{"compound": "zinc-blende AlN", "method": "HSE", "computed electronic band gap [eV]": 4.56, "experiment": "band gap = 5.34 eV (zinc blende, indirect)"}
{"compound": "monoclinic CaLaFeTiO₆", "space_group": "#7", "method": "r²SCAN", "computed electronic band gap [eV]": 1.72}